DFT (LDA) gives a 2D sheet of ordered Hf0.5Zr0.5S2 an EA of 5.72 eV. SCAN predicts that a 2D sheet of ordered Sn0.5Ge0.5Se2 (-2.4% biaxial strain in its plane) has an EA of 5.40 eV.